Simulation summary

## the aqueous cleavage of the Ge-N bond of GeF3-NH2 (a cluster model of the oxidised surface of a nitride of Ge) by HCl, 3 further explicit waters, etchant at 1 mol/L, its parts already together, associative path
ωB97M-V/SMD//B3LYP-D4 results
remark: this method missed its lab check
electronic energy ΔE of the prereaction complex referenced to the free reactants: -28.3 kJ mol⁻¹
electronic energy of adduct IM1 with respect to the separated reactants: -81.3 kJ mol⁻¹
TS2 electronic energy (H transfer, vs. free reactants): -80.9 kJ mol⁻¹
ΔEel(separated reactants → adduct IM2): -104.5 kJ mol⁻¹
electronic energy of the third transition state (formation of the Ge–O bond) with respect to the isolated reactants: -100.7 kJ mol⁻¹
relative electronic energy of intermediate 3 (adduct, separated reactants as zero): -157.1 kJ mol⁻¹